LDA predicts that Bi₄Se₂S (C2/m) has a DOS near E_F (about ±0.4 eV) of 0.164 states/eV per atom. r2SCAN+SOC gives MgYAu₂ intermetallic (P6₃/mmc) a DOS near E_F (about ±0.4 eV) of 0.488 states/eV per atom. HSE06 gives vanadium replacing Mo in Ca₂ScMoO₆ (calcium scandium molybdenum oxide) (C2/m) (site fraction 1/4) a DOS near E_F (about ±0.4 eV) of 0.130 states/eV per atom, a spin polarization around the Fermi energy of 41.14 %, a total spin magnetic moment of the cell of 3 μ_B and a largest on-site spin moment of 0.847 μ_B. HSEsol predicts that MgCu₉In₂ intermetallic (C2/m) has a DOS near E_F (about ±0.4 eV) of 0.297 states/eV per atom.